We ran r2SCAN+rVV10 on a surface Co atom (bonded to 7 Si, and to Br of the adsorbate; 0.5 Å below the adsorbate-free surface's top heavy atom) beside reacted HBr (split into Br (on Co and Si) and H (on Co)) on clean CoSi2(111) surface with Si–Co–Si trilayer termination (coverage 0.91 × 10¹⁴ cm⁻²) (remark: other products may be lower) and found that its min. Co-Si bond distance is 2.30 Å, its longest Co-Si bond distance is 2.37 Å and its d(Co–Br_ads) is 2.52 Å.